Computed values

Q: What does DFT (r2SCAN) give for the (10-10) Mg6PtAg2 surface (P-3m1) (16.2 Å thick layer) (remark: doubtful: the cells may differ in a second way, such as a distortion that only some of them made, so their differences needn't come from the stated change)?
A: The film thickness (nucleus to nucleus) is 14.82 Å.

Q: What does hybrid DFT (HSE06) give for the (100) Rb2MgHF3 surface (Immm) (8.1 Å thick layer)?
A: The film thickness (nucleus to nucleus) is 6.630 Å and the minimum interatomic distance is 1.941 Å.

Task: estimate the DFT (PBEsol) result for the (110) aluminum surface (I4/mmm) (22.0 Å thick layer).
Answer: film thickness (nucleus to nucleus) 20.05 Å

Task: estimate the hybrid DFT (HSE06) result for the (010) AgH3NBr surface (P2_1/m) (14.8 Å thick layer).
Answer: film thickness (nucleus to nucleus) 14.13 Å and minimum interatomic distance 1.012 Å